Simulation summary

r2SCAN+rVV10 run on CuCl2(001) slab, reaction Cu* + 2 Cl* + HNMe2(g) → Cu vacancy + CuCl(NMe2)(g) + HCl(g) at a top Cu atom (originally bonded to 4 Cl), cell area 1.67 nm² (remark: this method missed its lab check on which materials etch; a lower magnetic state may exist) finished: total reaction energy per atom removed = 3.56 eV
HSEsol run on ZnSe, P substitutional on Se, ground-state configuration in each charge state (remark: not checked against measurements) finished: relaxation volume at charge +1, Fermi level at the top of the valence band = 15.3 Å^3, relaxation volume at charge +1, Fermi level at the bottom of the conduction band = 26.0 Å^3, (dE_f/dε_∥)_min over orientations, (001) biaxial strain, tension positive, q = +1, E_F = E_VBM = -94 meV/%, largest (most positive) strain derivative of the formation energy among defect orientations, (001) biaxial tension, charge state +1, Fermi level at the valence band maximum = 29 meV/%, lowest slope of formation energy vs. tensile strain among defect orientations, uniaxial stress along [110], charge +1, Fermi level at the valence band maximum = -53 meV/%, upper limit over orientations of the formation energy vs. tensile strain slope, uniaxial stress along [110], charge +1, Fermi energy at the valence band edge = 42 meV/%
DFT-HSE06 run on interstitial H near the pseudomorphic In0.5Ga0.5P/GaAs(001) interface, d = 5.3 Å from interface 1 into In0.5Ga0.5P, 1 P bond(s) for q = +1, 1 Ga bond(s) for q = -1 (remark: one site in one model; a metastable level; its depth differs with its charge; this method missed its lab check) finished: +1/0 trap level above the GaAs valence band edge = 1.19 eV, (+1/0) charge transition level below the CBM of GaAs = 0.06 eV, +1/0 trap level above the In0.5Ga0.5P valence band edge = 1.54 eV, (+1/0) charge transition level below the CBM of In0.5Ga0.5P = 0.22 eV, 0/-1 trap level above the GaAs valence band edge = 0.54 eV, (0/-1) charge transition level below the CBM of GaAs = 0.70 eV
DFT-r2SCAN run on amorphous gallium-zinc oxide (1:1 Ga:Zn), Ga atom (neighbours O at 1.81, 1.82 and 1.88 Å; H at 1.60 Å; nearest metal Ga at 3.14 Å; 1.6 Å from the defect) at interstitial H (charge -1; as H on metal; nearest metals Ga at 1.6 Å, Zn at 1.7 Å, Zn at 2.7 Å, Ga at 2.7 Å and Ga at 3.2 Å) (remark: not checked against measurements; a learned potential made the glass; usually not the lowest form at this charge; includes a lasting rearrangement of the glass; without the cell's charged background, about 0.2 eV higher per unit of positive charge; with the core hole its sign may differ) finished: Ga 1s BE shift (initial state only) vs. mean Ga BE of the defect-free film = 0.34 eV, initial-state Ga 1s core-level shift (CLS) from the same atom's binding energy in the pristine structure = -0.09 eV
DFT-r2SCAN run on Ir self-diffusion along the Σ11 (113)[1-10] symmetric tilt grain boundary in fcc Ir (remark: this method missed its lab check) finished: E_m(V_Ir) along [1-10] = 1.13 eV, E_m(V_Ir) along [33-2] = 2.36 eV, diffusion barrier of the Ir self-interstitial along [1-10] = 0.86 eV, diffusion barrier of the Ir self-interstitial along [33-2] = 1.25 eV
DD-PBE0 on HSE06 geometries run on monoclinic ZrO2 [No. 14], S substitutional on O, q = +1, S = 1/2, 3-fold coordinated O site with a mean Zr–O distance of 2.09 Å, approximate C1 symmetry (remark: this charge is never the stable one) finished: combined contribution of all oxygen atoms to the net spin magnetisation = 0.43 electrons, combined contribution of all sulfur atoms to the net spin magnetisation = 0.54 electrons, combined contribution of all zirconium atoms to the net spin magnetisation = 0.03 electrons
r2SCAN ΔSCF on r2SCAN+rVV10 geometries run on pristine (001) facet of C54-type TiSi2, O atom (in C3CoO3; bonded to C, and to Ti of the surface; O-C 1.18 Å, O-surface Ti 2.43 Å) of reacted Co(CO)3(NO) (split into C3CoO3 (on Si and Ti), N (on Si and Ti) and O (on Si and Ti)), adsorption density 0.64 nm⁻² (remark: not checked against measurements; the thin slab distorts; the surface is metastable, as it has a lower form; other products may be lower) finished: O 1s binding energy shift relative to O bonded to C in gas-phase Co(CO)3(NO) (work function of the adsorbate-free surface added) = -3.54 eV, O 1s BE shift, initial-state part (adsorbate-free surface WF added, reference: O bonded to C in gas-phase Co(CO)3(NO)) = -0.76 eV, electronic relaxation part of the work-function-corrected oxygen 1s XPS shift vs. O attached to C in Co(CO)3(NO) vapour (Φ of the adsorbate-free surface added) = -2.78 eV
r2SCAN+rVV10 run on α-cristobalite SiO2(101) with 4.9 single silanols per nm², reaction O-H* + SiH3(NsBu2) → O-SiH2(NsBu2)* + H2 (first ligand exchange; NsBu2 = di-sec-butylamido), 1.63 nm² cell finished: zero-point correction to the barrier height measured from the adsorbed reactants = -0.07 eV, zero-point energy correction to the transition-state energy relative to the separated reactants = -0.06 eV, ZPE correction to E_ads (before reaction) = 0.01 eV, ZPE contribution to ΔE_rxn (separated products relative to separated reactants) = -0.18 eV
LAK on r2SCAN geometries run on amorphous In-Zn oxide (In:Zn = 1:3), O atom (bonded to 4 Zn; 3.46 Å from the defect) at an O vacancy holding one H (charge -1; as H on metal; the missing O was bonded to 1 In and 3 Zn; nearest metals Zn at 1.9 Å, Zn at 2.1 Å, Zn at 2.1 Å, In at 2.2 Å and Zn at 3.1 Å) (remark: such values missed their lab check; a learned potential made the glass; it may ionize in a larger cell; metals trap two of the electrons, and in HSE06 such forms are almost never as stable as charge +1) finished: ¹⁷O C_Q = -3.44 MHz
HSE06-D3(BJ)//r2SCAN+rVV10 run on Ge(100)-(2×1), with one H on each dimer atom, etch step (*Ge)GeF3 + HF(g) + NH3(g) → *GeH + GeF4(g) + NH3(g) (HF breaking the last Ge-Ge back bond, with NH3 as the proton's relay; once the site has reacted with 2 HF), 1.28 nm² cell (remark: r2SCAN+rVV10 missed its lab check on barriers; a higher saddle may lie on the way; the saddle covers only part of the step) finished: reaction barrier measured from the adsorbed initial state = 1.59 eV, ΔE‡ measured from the separated reactants = 0.51 eV, effective barrier (largest energy rise from an earlier to a later state along the pathway, including desorption) = 1.62 eV
DFT-r2SCAN run on C [No. 227], substitutional Ag, total magnetic moment 2 μB for q = +1 and 3 μB for q = 0 (remark: the spin is unsure) finished: ΔQ (+1/0) = 0.96 amu^½ Å, maximum atomic displacement between charge states +1 and 0 = 0.08 Å
rev-vdW-DF2 run on RuF adsorbed on Ru/Si-terminated CsCl-type RuSi(110) precovered with 14.4 Ru per nm², A = 0.97 nm² (remark: the surface itself rearranges; the program warned about an electronic state) finished: shortest bond between an Ru atom of the adsorbate and an Ru atom of the surface = 2.48 Å, intra-adsorbate Ru–F bond length = 1.85 Å
DFT-r2SCAN run on HfO2 [No. 29], Ti substitutional on Hf adjacent to interstitial O, charge +2, at a 3-fold site of O, C1 symmetry, atom: the defect's O with the longer distance to its nearest O, with 1 O and 3 Hf as neighbours finished: largest wavenumber from the one-atom partial Hessian (rest of the lattice frozen) = 687 cm⁻¹, Einstein-oscillator wavenumber ν̃_E for one atom vibrating along its second-stiffest axis in an otherwise rigid lattice = 462 cm⁻¹, Einstein-oscillator wavenumber ν̃_E for one atom vibrating along its axis of smallest force constant in an otherwise rigid lattice = 388 cm⁻¹
r2SCAN+rVV10 run on one HCl molecule on free-standing monolayer h-BN with a triangular 16-atom hole (ten B and six N) whose 12 rim atoms are replaced by O, penetration transition state, optimized defect has two distinct faces, one denoted upper finished: height of its centre of mass above the sheet's mid-plane = -0.16 Å, in-plane radial distance r of the center of mass from the defect center = 0.68 Å, acute angle between the line from the molecule's Cl to its H and the sheet's normal = 87 degrees, net Bader charge on the molecule = -0.01 e, shortest H(molecule)–O(sheet) distance = 2.04 Å, intramolecular Cl-H bond length = 1.287 Å
DD-PBE0 on HSE06 geometries run on HfZrO4 [No. 7], F substitutional on O adjacent to a Ta substitutional on Hf, polar orthorhombic phase, Hf and Zr in alternate (001) planes, charge -1, spin 1/2, on the O site with 2 Hf and 2 Zr at a mean 2.19 Å, about C1 symmetry, nucleus: Zr with 6 O at 1.99 to 2.29 Å and 1 F at 2.33 Å, 3.88 Å from the atom with the most spin (remark: this charge is never the stable one) finished: ∫(ρ↑ − ρ↓) dV over the atom's Voronoi cell = 0.013 electrons
DFT-r2SCAN run on Si vacancy with added 2 H near the interface of SiO2 on Si0.75Ge0.25(001) strained to Si, d_int = 3.5 Å (in Si0.75Ge0.25, from interface #1) (remark: one site in one model; a nearby site is lower; a lower state of another sort isn't counted; not checked against measurements) finished: binding energy (positive if bound) relative to 2 separate atoms of interstitial H 8.3 Å into the Si0.75Ge0.25 (Fermi level at the CBM of Si0.75Ge0.25) = 3.74 eV
HSE06 on r2SCAN geometries run on heavily zinc-doped germanium (Fd-3m, 3.12% of sites substituted, 1.4×10²¹ cm⁻³), neutral dopants on a regular lattice, r2SCAN cell of the dopant-free crystal, SOC off, L valley used for the CBM (remark: not checked against measurements; the Fermi level is uncertain) finished: penetration of the Fermi level into the valence band = 0.800 eV, energy difference between the conduction band edge and the Fermi level (E_c − E_F) = 1.332 eV
G0W0@ωB97X-D3(BJ)//ωB97X-D3(BJ) run on gaseous Si(iPr)F3, name: trifluoro(isopropyl)silane finished: binding energy of occupied level 1 counted down from the HOMO, degenerate levels counted once = 11.7 eV, binding energy of occupied level 2 counted down from the HOMO, degenerate levels counted once = 13.0 eV, binding energy of occupied level 3 counted down from the HOMO, degenerate levels counted once = 14.3 eV, binding energy of occupied level 4 counted down from the HOMO, degenerate levels counted once = 14.7 eV, binding energy of occupied level 5 counted down from the HOMO, degenerate levels counted once = 15.6 eV, binding energy of occupied level 6 counted down from the HOMO, degenerate levels counted once = 15.6 eV
DD-r2SCAN run on theta-Al2O3, Si substitutional on Al, 4-fold O-coordinated Al site, mean distance 1.77 Å, total magnetic moment 1 μB for q = 0 and 0 μB for q = -1 (remark: one charge is never the lowest (negative U); a lower electronic state was found; such barriers missed their lab check, and real ones can be far lower) finished: classical barrier for electron capture at charge state 0 (configuration-coordinate diagram) = 0.09 eV, Marcus barrier for conduction-band electron capture by the 0 charge state = 0.09 eV
optB88-vdW//rev-vdW-DF2 run on reaction of adsorbed ZrBr4 with adsorbed AlCl2 to adsorbed AlBrCl2 and adsorbed ZrBr3 on Al-terminated D0₂₃-ZrAl3(110) (remark: the same calculation in rev-vdW-DF2 missed its lab check) finished: E_TS − E_IS, with the reactants adsorbed separately as the initial state = 0.66 eV
r2SCAN on HSE06 geometries run on 4H-SiC, Al substitutional on Si adjacent to a Mg substitutional on Si, 4H polytype, charge 0, spin 3/2, on the hexagonal site of Si and the quasi-cubic site of Si, about Cs symmetry, nucleus: Si with 4 C at 1.85 to 1.89 Å, 3.84 Å from the atom with the most spin, mean of 4 alike finished: ∫(ρ↑ − ρ↓) dV over the atom's Voronoi cell = 0.004 electrons
HISS run on wurtzite GaN [P63mc], Cd on Ga's site next to a vacancy of Ga, net spin 2 μB at charge 0 and 3 μB at charge -1, in a metastable form at charge 0 (remark: the same atoms are lower as another defect; may be a broken-symmetry spin state; the spin is unsure; the carrier's state changes on the way, so the curve is extrapolated; the carrier changes its orbital on the way; from an extrapolated curve; such barriers missed their lab check, and real ones can be far lower) finished: classical barrier for electron capture at charge state 0 (configuration-coordinate diagram) = 1.29 eV
rev-vdW-DF2 run on clean (100) facet of ZrN, ordered monolayer of the phosphonic acid C18H39O3P (R-PO(OH)2 → RPO3H* + ½ H2, R = octadecyl), surface density 3.82 molecules per nm², 2 in each cell (remark: not checked against measurements) finished: energy change per molecule on reaction of the gas with the uncoated surface (negative if energy is released) = -5.32 eV, monolayer formation energy per unit area from the uncoated surface and the gas (negative if favourable) = -20.3 eV/nm², work function of the surface without the monolayer = 2.72 eV
CCSD(T)//ωB97X-D3(BJ) run on gas-phase dissociative electron attachment e⁻ + SnEtCl3 → SnEtCl2⁻ + Cl (remark: not checked against measurements) finished: minimum energy thermochemically required for the reaction at 0 K = 0.66 eV